Q: What does PBE give for Ti at the Zr position (Ti_Zr) (3-fold site) in WZrN2 (space group P3) (1 out of 9) (remark: doubtful: it includes the strain energy of another functional's geometry)?
A: The energy of substitution is 0.03 eV.

Task: estimate the LDA result for a freestanding sheet of BiSb3Se3Te3 (space group Pm) (2L) (remark: doubtful).
Answer: conduction band minimum below the vacuum level 4.65 eV

Task: estimate the PBE result for ZrHf5N6 (space group P-3m1).
Answer: length of lattice vector a 3.214 angstrom and c-axis lattice parameter 15.75 angstrom

Q: What does r²SCAN give for Sn2SiGe3 (100) (space group Imm2) (film thickness: 8.3 Å, termination: H)?
A: The conduction band minimum below the vacuum level is 3.84 eV.

Task: estimate the LDA result for WTiC2 (space group R-3m).
Answer: mean atomic volume 9.8 Å³/atom

Q: What does LDA give for the (110) surface of AgCuAl2 (space group P4mm) (4.0 Å film)?
A: The DOS near EF (about ±0.2 eV) is 0.386 states/eV per atom.

Q: What does r²SCAN give for Ge2Si (001) (space group C2/c) (film thickness: 12.9 Å, termination: H)?
A: The ionisation energy is 4.62 eV.

Task: estimate the r²SCAN result for VTiNb2Se8 (space group C2/m) (remark: doubtful: it includes the strain energy of another functional's geometry).
Answer: formation energy -0.86 eV atom⁻¹

Task: estimate the MACE-MPA-0 (machine-learned potential) result for a neutral vacant Al site (Va_Al) in AlInO3 (space group P63/mmc) (30-atom host supercell, chemical potentials taken from the elemental phases).
Answer: defect formation energy 11.17 eV

Task: estimate the PBE result for RbCsTeBr6 (space group F-43m).
Answer: me* 0.48 m₀

Task: estimate the PBE+D3(BJ) result for AuInSe2 (space group R3m).
Answer: mean atomic volume 27.7 Å³/atom

In experiments on BN (cubic, F-43m), the electron affinity is -0.3 eV.
Task: estimate the LDA result for a freestanding sheet of boron nitride (space group P-6m2) (3L).
Answer: conduction band minimum below the vacuum level 1.76 eV

Q: What does PBEsol give for NiPtMnFe3 (110) (space group P4mm) (7.2 Å thin film) (remark: doubtful)?
A: The DOS near EF (about ±0.2 eV) is 1.311 states/eV per atom, the spin polarization near EF is -25.68 % and the maximum local spin moment is 3.000 Bohr magnetons.

Task: estimate the LAK result for RuZrSr2O6 (space group I4/m).
Answer: DOS near EF (about ±0.4 eV) 0.236 states/eV per atom, spin polarization near EF -99.90 % and maximum local spin moment 1.512 Bohr magnetons

Q: What does PBE give for copper indium oxide (11-20) (space group P3m1) (3.4 Å thin film)?
A: The surface energy σ is 0.59 J/m^2.

Q: What does r2SCAN+rVV10 give for Co3Si2 (11-20) (space group P-6m2) (3.8 Å thin film) (remark: doubtful)?
A: The workfunction is 4.97 eV.